Computed values

## Mg-Pd-Ag compound Mg$_{5}$PdAg$_{4}$ [P4/mmm]
DFT-r2SCAN results
remark: metallic, and in good metals electrons carry most of the heat
electron thermal conductivity k$_{e}$ at 300 K (WF law): 160 W/m·K
Pugh's ratio B/G: 2.43
v$_{l}$: 4.33 km/s
shear wave velocity: 2.23 km/s
mean sound speed: 2.50 km/s
θ$_{D}$: 286 K
amorphous limit of the lattice thermal conductivity: 0.72 W/m·K

## Pt$_{8}$Ga$_{2}$As (platinum gallium arsenide) [P4/mmm]
DFT-r2SCAN results
interband imaginary permittivity ε″ at 0.5 eV: 22
interband imaginary permittivity ε″ at 0.75 eV: 18
interband imaginary permittivity ε″ at 1 eV: 22
interband imaginary permittivity ε″ at 1.25 eV: 41
interband imaginary permittivity ε″ at 1.5 eV: 48
interband imaginary permittivity ε″ at 2 eV: 44

## Ca-Ir-Ga compound CaIrGa$_{6}$ [P4/mmm]
DFT-r2SCAN results
reflectance at a wavelength of 450 nm: 52 %
reflectance at a wavelength of 550 nm: 52 %
reflectance at a wavelength of 633 nm: 57 %
reflectance at a wavelength of 650 nm: 59 %

## Sc5Pd4Au [P4/mmm]
DFT-r2SCAN results
⟨V$_{Bader}$⟩(Sc): 10.9 Å^3
⟨V$_{Bader}$⟩(Pd): 25.0 Å^3
⟨V$_{Bader}$⟩(Au): 27.1 Å^3

## BaMgCrF7 [P21/c]
r2SCAN+U results
mean atomic volume: 12.9 Å^3/atom

## Li$_{4}$TaVO$_{6}$ (lithium tantalum vanadium oxide) [C2]
r2SCAN+U results
hole effective mass along the b axis: 18 m_e
hole effective mass along a direction 11° from [101]: 21 m_e
hole effective mass along a direction 11° from [10−1]: 37 m_e

## Sc$_{3}$AsTe$_{2}$ [C2/c]
DFT-r2SCAN results
λ at the reflectance dip: 680 nm
reflectance at the dip: 22 %

## Sc$_{3}$BiSb$_{2}$ (scandium bismuth antimonide) [Immm]
r2SCAN+rVV10 results
stiffness matrix element C$_{11}$: 121 GPa
stiffness matrix element C$_{12}$: 24.6 GPa
stiffness matrix element C$_{13}$: 65.1 GPa
stiffness matrix element C$_{22}$: 162 GPa
stiffness matrix element C$_{23}$: 24.4 GPa
stiffness matrix element C$_{33}$: 121 GPa

## Sr$_{3}$NAt$_{3}$ [C2/m]
r2SCAN+rVV10 results
mean atomic volume: 37.5 Å^3/atom

## Na$_{2}$CuO$_{4}$H$_{4}$ [Pna2$_{1}$]
DFT-r2SCAN results
electron band mass: 13.00 m_e

## ErTiGe (erbium titanium germanide) [P4/nmm]
DFT-r2SCAN results
K$_{0}$: 96 GPa

## La4Ni3Ga [Pmm2]
DFT-r2SCAN results
small-sphere absorption in water over the 400–700 nm range: 16 μm²/μm³
small-sphere absorption in water over the 700–1350 nm range: 5.1 μm²/μm³

## Ti$_{2}$Rh$_{6}$B (titanium rhodium boride) [Fm-3m]
DFT-r2SCAN results
⟨V$_{Bader}$⟩(Ti): 9.5 Å^3
⟨V$_{Bader}$⟩(Rh): 16.0 Å^3
⟨V$_{Bader}$⟩(B): 5.2 Å^3

## Mn$_{2}$Pd$_{8}$S (manganese palladium sulfide) [Immm]
DFT-r2SCAN results
intraband plasma frequency: 2.74 eV
root-mean-square Fermi velocity: 3.51 ×10⁵ m/s
figure of merit ρ$_{0λ}$: 25.0 ×10⁻¹⁶ Ω m²
lowest plasma frequency ω$_{p}$: 1.87 eV
ω$_{p}$,max: 3.11 eV
ρλ along the most favorable axis: 20.0 ×10⁻¹⁶ Ω m²

## CaIrSi$_{3}$ (calcium iridium silicide) [I4mm]
DFT-r2SCAN results
unscreened Drude plasma frequency ħω_p: 4.45 eV
minimum unscreened ħω_p over polarizations: 4.23 eV
lowest-energy plasmon: 18.11 eV
−ε$_{1}$/ε$_{2}$ at 633 nm: 0.47
solar absorptance α$_{s}$ (opaque): 39 %
T$_{vis}$ of a 10 nm film: 28 %

## Sr-Ca-Pd compound Sr$_{2}$Ca$_{2}$Pd$_{3}$ [C2/m]
DFT-r2SCAN results
calculated band gap: 0.00 eV

## Fe-Al compound Fe$_{2}$Al [P-3m1]
DFT-r2SCAN results
Fe magnetic moment: 2.55 Bohr magnetons
Al magnetic moment: -0.09 Bohr magnetons

## La-Co-Al compound LaCoAl [Pbcm]
DFT-r2SCAN results
distance between the nearest cobalt and aluminum atoms: 2.49 Å
distance between the nearest lanthanum and cobalt atoms: 2.93 Å

## La-Ni-Pd-Zn compound LaNiPdZn [R3m]
DFT-r2SCAN results
color coordinate L*: 82
CIE 1976 a* coordinate: -2
yellowness (b*): 5
C*: 5

## Ba$_{2}$In$_{7}$Ge (barium indium germanide) [P-4m2]
DFT-r2SCAN results
width of the energy range where the principal components of Re ε differ in sign: 0.00 eV
interband ε$_{2}$ averaged over 800–2500 nm: 31

## Ba$_{2}$SrWO$_{6}$ (barium strontium tungsten oxide) [R-3]
DFT-r2SCAN results
ab-plane effective electron mass: 0.91 m_e
c-axis electron effective mass: 0.87 m_e

## SnHf$_{4}$AsN$_{2}$ [P-6m2]
DFT-r2SCAN results
K$_{0}$: 172 GPa

## Bi$_{6}$RuO$_{12}$ (bismuth ruthenium oxide) [P-1]
DFT-HSE06 results
m$_{h}$* in the heaviest direction: 16 m_e
hole density-of-states effective mass: 4.1 m_e
N$_{v}$ at 300 K: 2.1e+20 cm⁻³

## RuSe$_{2}$Br$_{6}$ [C2/m]
r2SCAN+rVV10 results
⟨V$_{Bader}$⟩(Ru): 15.8 Å^3
⟨V$_{Bader}$⟩(Se): 21.1 Å^3
⟨V$_{Bader}$⟩(Br): 32.7 Å^3